[r2SCAN-L] BaSi₃In (space group Fmm2, #42): calculated band gap Eg = 0.0 eV
[HSE06] AlBN₂ (space group Pmn2₁, #31), under 12 GPa pressure: calculated band gap Eg = 5.7 eV
[HISS+SOC] Ir₃Zn (space group I4/mmm, #139): calculated band gap Eg = 0.0 eV
[HSE12s] Zr₂O (space group Pnnm, #58): calculated band gap Eg = 0.0 eV
[MN15-L] YScInN3 (space group P3m1), -1% biaxial strain in the (0001) plane: calculated band gap Eg = 1.5 eV
[PBE0] Al5P2As3 (space group I-4m2), on the lattice of Ga5P2As3: calculated band gap Eg = 2.8 eV
[HSE06] Ti4RuPd (space group P4/mmm), -1% biaxial strain in the (001) plane: calculated band gap Eg = 0.0 eV
[r²SCAN] La₄N₃ (space group Pm-3m, #221), at the lattice parameters of Y₄N₃: calculated band gap Eg = 0.0 eV